DFT results

Within r²SCAN+U, orthorhombic Fe$_{2}$Mo$_{3}$O$_{12}$ is found to have a rate of change of the band gap with pressure of 21.8 meV/GPa, a theoretical band gap volume deformation potential of -0.72 eV, a theoretical dE_g^dir/d ln V of -0.44 eV, a d ln μ/d ln V of the magnetic moment μ of 0.03 and an incompressibility K of 33.1 GPa.